Calculated properties

According to PBEsol, the (10-10) surface of Pb2SSe [R-3m] (6.1 Å film) has a surface energy per unit area of 0.47 J m⁻². At the PBEsol level, the Pb$_3$STe$_2$(1 0 0) surface [I4/mmm] (film 8.9 angstroms in thickness) shows a surface energy per unit area of 0.23 J m⁻². According to PBE, the (11-20) surface of CaZn2Sb2 [P-3m1] (6.7 Å film) has a surface energy per unit area of 0.47 J m⁻². At the PET-MAD-S 1.6 (machine-learned potential) level, the AlInN$_2$(11$\bar{2}$0) surface [P3m1] (film 9.9 angstroms in thickness) shows a surface energy per unit area of 1.51 J m⁻².